Simulation summary

LAK gives L21 Pd₂ScAl (remark: not checked against measurements; the lattice has imaginary phonons at 295 K in one or more functionals) a ballistic-limit conductance per cross-sectional area, current crossing the (001) plane of 0.686 ×10¹⁵ S/m², a ballistic-limit conductance per cross-sectional area, current crossing the (110) plane of 0.786 ×10¹⁵ S/m², a ballistic-limit conductance per cross-sectional area, current crossing the (111) plane of 0.853 ×10¹⁵ S/m² and an average Sharvin conductance per unit area over all plane orientations of 0.782 ×10¹⁵ S/m².
DFT (r2SCAN) predicts that Ca₂MgPt₂ [Immm, no. 71] (r2SCAN structure, axes a < b < c) has a ballistic-limit conductance per cross-sectional area, current crossing the (111) plane of 0.542 ×10¹⁵ S/m².
DFT (PBEsol) gives LiIn [Fd-3m, no. 227] (r2SCAN structure) (remark: the lattice has imaginary phonons at 295 K in one or more functionals) a ballistic-limit conductance per cross-sectional area, current crossing the (001) plane of 0.234 ×10¹⁵ S/m², a ballistic-limit conductance per cross-sectional area, current crossing the (110) plane of 0.230 ×10¹⁵ S/m² and a ballistic-limit conductance per cross-sectional area, current crossing the (111) plane of 0.225 ×10¹⁵ S/m².
hybrid DFT (HSE06) gives YCd₃ [Cmcm, no. 63] (r2SCAN structure, axes c < a < b) a ballistic-limit conductance per cross-sectional area, current crossing the (001) plane of 0.559 ×10¹⁵ S/m², a ballistic-limit conductance per cross-sectional area, current crossing the (100) plane of 0.402 ×10¹⁵ S/m², a ballistic-limit conductance per cross-sectional area, current crossing the (010) plane of 0.425 ×10¹⁵ S/m², a ballistic-limit conductance per cross-sectional area, current crossing the (110) plane of 0.408 ×10¹⁵ S/m², a ballistic-limit conductance per cross-sectional area, current crossing the (101) plane of 0.524 ×10¹⁵ S/m² and a ballistic-limit conductance per cross-sectional area, current crossing the (011) plane of 0.548 ×10¹⁵ S/m².
LAK gives RhBi₃ [Pnma, no. 62] (r2SCAN structure, axes b < a < c) (remark: without dispersion, so weakly bound layers or chains may lie too far apart) a ballistic-limit conductance per cross-sectional area, current crossing the (111) plane of 0.383 ×10¹⁵ S/m².
DFT (PBEsol) gives YNiIn [P-62m, no. 189] (r2SCAN structure) a ballistic-limit conductance per cross-sectional area, current crossing the (0001) plane of 0.626 ×10¹⁵ S/m², a ballistic-limit conductance per cross-sectional area, current crossing the (10-10) plane of 0.405 ×10¹⁵ S/m², a ballistic-limit conductance per cross-sectional area, current crossing the (11-20) plane of 0.407 ×10¹⁵ S/m² and a ballistic-limit conductance per cross-sectional area, current crossing the (10-11) plane of 0.635 ×10¹⁵ S/m².
r²SCAN + SOC gives Co2Si-type Pd₂Sn (r2SCAN structure, axes b < a < c) a ballistic-limit conductance per cross-sectional area, current crossing the (001) plane of 0.455 ×10¹⁵ S/m², a ballistic-limit conductance per cross-sectional area, current crossing the (100) plane of 0.536 ×10¹⁵ S/m², a ballistic-limit conductance per cross-sectional area, current crossing the (010) plane of 0.566 ×10¹⁵ S/m², a ballistic-limit conductance per cross-sectional area, current crossing the (110) plane of 0.568 ×10¹⁵ S/m², a ballistic-limit conductance per cross-sectional area, current crossing the (101) plane of 0.496 ×10¹⁵ S/m² and a ballistic-limit conductance per cross-sectional area, current crossing the (011) plane of 0.544 ×10¹⁵ S/m².
r²SCAN + SOC gives Heusler ScPd₂In [Fm-3m, no. 225] (r2SCAN structure) (remark: the lattice has imaginary phonons at 295 K in one or more functionals) a ballistic-limit conductance per cross-sectional area, current crossing the (001) plane of 0.690 ×10¹⁵ S/m², a ballistic-limit conductance per cross-sectional area, current crossing the (110) plane of 0.751 ×10¹⁵ S/m² and a ballistic-limit conductance per cross-sectional area, current crossing the (111) plane of 0.800 ×10¹⁵ S/m².
DFT (r2SCAN) gives BaPdSn₃ [I4mm, no. 107] (r2SCAN structure) a ballistic-limit conductance per cross-sectional area, current crossing the (001) plane of 0.300 ×10¹⁵ S/m², a ballistic-limit conductance per cross-sectional area, current crossing the (100) plane of 0.402 ×10¹⁵ S/m², a ballistic-limit conductance per cross-sectional area, current crossing the (110) plane of 0.397 ×10¹⁵ S/m², a ballistic-limit conductance per cross-sectional area, current crossing the (101) plane of 0.398 ×10¹⁵ S/m² and a ballistic-limit conductance per cross-sectional area, current crossing the (111) plane of 0.395 ×10¹⁵ S/m².
DFT (r2SCAN) gives antifluorite Rh₂As (remark: not checked against measurements) a ballistic-limit conductance per cross-sectional area, current crossing the (001) plane of 0.749 ×10¹⁵ S/m², a ballistic-limit conductance per cross-sectional area, current crossing the (110) plane of 0.713 ×10¹⁵ S/m², a ballistic-limit conductance per cross-sectional area, current crossing the (111) plane of 0.726 ×10¹⁵ S/m² and an average Sharvin conductance per unit area over all plane orientations of 0.727 ×10¹⁵ S/m².
DFT (r2SCAN) gives LuAuIn [P-62m] (r2SCAN structure) a ballistic-limit conductance per cross-sectional area, current crossing the (0001) plane of 0.499 ×10¹⁵ S/m², a ballistic-limit conductance per cross-sectional area, current crossing the (10-10) plane of 0.149 ×10¹⁵ S/m², a ballistic-limit conductance per cross-sectional area, current crossing the (11-20) plane of 0.144 ×10¹⁵ S/m² and a ballistic-limit conductance per cross-sectional area, current crossing the (10-11) plane of 0.458 ×10¹⁵ S/m².
DFT (PBEsol) gives Sc₂RuIn [P4/mmm, no. 123] (r2SCAN structure) a ballistic-limit conductance per cross-sectional area, current crossing the (001) plane of 0.489 ×10¹⁵ S/m², a ballistic-limit conductance per cross-sectional area, current crossing the (100) plane of 0.318 ×10¹⁵ S/m², a ballistic-limit conductance per cross-sectional area, current crossing the (110) plane of 0.361 ×10¹⁵ S/m², a ballistic-limit conductance per cross-sectional area, current crossing the (101) plane of 0.394 ×10¹⁵ S/m² and a ballistic-limit conductance per cross-sectional area, current crossing the (111) plane of 0.400 ×10¹⁵ S/m².